Formula  Space group  System  Theory  E(ε) − E(0) [meV/atom]  Mean in-plane normal stress in the tension-positive convention [GPa]
Fe3Ni2Pt  C2/m  under biaxial strain of +1% in the (001) plane  EAM (force field)  0.895  1.107
C7Ta6Zr  R-3m  under biaxial strain of -1.5% in the (0001) plane  PET-OMat-S (machine-learned potential)  8.787  -8.371
Ag2Al3Ni  P4/mmm  under biaxial strain of +1.5% in the (001) plane  PET-OMat-S (machine-learned potential)  1.782  1.206
Nb2W2Se7Te  Cm  -3% biaxial strain in the (100) plane  PBE+D3(BJ)  23.32  -5.774
Ag4Br5Na  C2/m  under biaxial strain of +1.6% in the (001) plane  WC  1.163  0.507
hexagonal zinc telluride  P63mc  under biaxial strain of -1.5% in the (0001) plane  bond-order (force field)  3.928  -1.572
Ta2O5 (tantalum pentoxide)  Pmmn  (100) plane strained biaxially by +2%, remaining dimensions unchanged  DFT (PBEsol)  15.21  8.572
2H delafossite copper indium oxide  -  under biaxial strain of -3% in the (0001) plane  PBE+D3(BJ)  14.54  -5.764